* KTlPuCl6 (space group No. 9): r2SCAN+U Pu-site μ_spin magnitude (incl. SOC) 3.68 Bohr magnetons, total spin magnetization with SOC 3.86 μB per formula unit